Calculated properties

Formula	Case	Method	Al-Cl distance (bond that the reaction forms) [Å]	Al-Cl Mayer bond order (bond that the reaction forms)
the product complex of the gas-phase ligand exchange WO2(CH3)Cl + Al(CH3)3 → WO2(CH3)2 + Al(CH3)2Cl	singlet	ωB97X-D3(BJ)	2.31	0.60